First-principles data

compound & space group & system & method & remark & average electron effective mass [m_e] \\
\hline
BiLi$_{9}$Sb$_{2}$ & Immm, no. 71 & -0.75% biaxial strain in the (001) plane & DFT-r2SCAN & doubtful & 0.35 \\
SnS$_{2}$O$_{8}$ & C2/m, no. 12 & at 3 GPa & rev-vdW-DF2 & - & 0.70 \\
AlB$_{2}$N$_{3}$ & C2/m, no. 12 & at 1.5 GPa & rev-vdW-DF2 & - & 0.61 \\
C$_{6}$H$_{2}$F$_{4}$O$_{2}$ & P2$_{1}$/c, no. 14 & at 0.5 GPa & r2SCAN+rVV10 & - & 0.60 \\
BNH$_{5}$Br & Cmc2$_{1}$, no. 36 & - & HSE06+D3 & - & 0.98 \\
CuBiBaSe$_{3}$ & Cmcm, no. 63 & - & HLE16 & doubtful & 0.31 \\
C$_{6}$N$_{6}$O$_{3}$ & P2$_{1}$, no. 4 & at 2 GPa & r2SCAN+D4 & - & 2.21 \\
WMoTe$_{4}$ & P-6m2, no. 187 & - & LAK & - & 0.49 \\
Pb2H6Zn & P21/c & - & DFT-r2SCAN & - & 0.31 \\
PtK$_{2}$Br$_{6}$ & P4/mnc, no. 128 & +2.25% biaxial strain in the (001) plane & DFT-PBEsol & doubtful & 0.58 \\
C$_{12}$H$_{12}$N$_{2}$Te$_{2}$ & P-1, no. 2 & at 4 GPa & DFT-r2SCAN & - & 0.81 \\
In$_{3}$Cs$_{2}$I$_{2}$Br$_{3}$ & C2/m, no. 12 & - & DFT-HSE06 & - & 0.83 \\
C$_{4}$H$_{20}$Cl$_{6}$Ir$_{2}$O$_{6}$ & P-1, no. 2 & -1.6% biaxial strain in the (001) plane & HSE06+D3(BJ) & doubtful & 3.79 \\
SiH$_{8}$ & I-4m2, no. 119 & - & MS1 & doubtful & 1.15 \\
InCrO$_{4}$ & P-3m1, no. 164 & - & DFT-PBEsol & - & 2.96 \\
C$_{6}$H$_{12}$N$_{2}$S$_{4}$Sn & C2/c, no. 15 & - & TASK & - & 2.75 \\
NiCs$_{2}$BrCl$_{5}$ & I4mm, no. 107 & - & DFT-HSE06 & doubtful: the cell may not be fully relaxed & 1.16 \\
GaAgS$_{2}$ & R-3m, no. 166 & - & DFT-r2SCAN & - & 0.33 \\
Mg2PN3 & Cmc21 & - & DFT-r2SCAN & - & 0.40 \\
C$_{8}$H$_{6}$N$_{2}$O$_{2}$Se$_{4}$ & P-1, no. 2 & at 1.5 GPa & rVV10 & doubtful: the gap is so narrow that the bands may be inverted & 0.66 \\
TiLa$_{2}$N$_{2}$S$_{2}$ & I4/mmm, no. 139 & - & DFT-PBEsol & doubtful: the gap is so narrow that the bands may be inverted & 0.16 \\
SeS & P1, no. 1 & +3% biaxial strain in the (001) plane, other dimensions held & r2SCAN+D3(BJ) & doubtful: it relaxed to a cell whose proportions differ from the given one's by over 8% & 0.46 \\
SnZnNa$_{2}$Se$_{4}$ & I-42m, no. 121 & at 2 GPa & LMBJ & - & 0.57 \\
Mg3Zn4STe6 & R3m & - & DFT-r2SCAN & - & 0.15 \\
Cs2SeS2 & Cmc21 & -1% uniaxial strain along [001] & DFT-r2SCAN & - & 0.62 \\
MgSn2Br6 & C2/m & - & DFT-HSE06 & - & 0.49 \\
Al$_{2}$Ga$_{4}$P$_{3}$As$_{3}$ & Pm, no. 6 & +3.6% uniaxial strain along [100], other dimensions held & PBEsol+D3(BJ) & - & 0.19 \\
C$_{14}$H$_{14}$Cl$_{2}$CdN$_{2}$O & P-1, no. 2 & - & r2SCAN+D4 & doubtful & 4.61 \\
SO$_{2}$ & Aea2, no. 41 & at 2 GPa & rev-vdW-DF2 & - & 1.96 \\
SrTa2O6 & P-31m & +2.4% biaxial strain in the (10-10) plane, other dimensions held & DFT-PBEsol & doubtful & 1.50 \\
C10H10Cl4N2Zn & P21/c & - & r2SCAN+D3(BJ) & - & 4.30 \\
GeBr$_{4}$ & I-42m, no. 121 & at 6 GPa & HSE06+D3 & - & 0.63 \\